Computed values

CHGNet 0.3.0 (machine-learned potential) run on MnTi2O4 (space group Fd-3m) finished: volume per atom = 12 A^3/atom
PBE run on CsGaSeTe (space group #69) finished: direction-averaged hole mass m_h (harmonic mean) = 0.534 m₀